First-principles data

Compound, Space group, Method, Electronic density of states at the Fermi level N(EF) [per eV per atom]
lanthanum magnesium silicide LaMg3Si8, "P-4m2, No. 115", r2SCAN, 0.285